{"compound": "Ta2Ba2O7 (110) surface", "space_group": "C2/m, #12", "system": "d_slab = 18.6 Å", "method": "HSE06 hybrid DFT", "electron affinity χ [eV]": 1.68}
{"compound": "BiY2SbO8 (010) surface", "space_group": "Cmmm, #65", "system": "d_slab = 10.8 Å", "method": "DFT-LDA", "electron affinity χ [eV]": 6.81}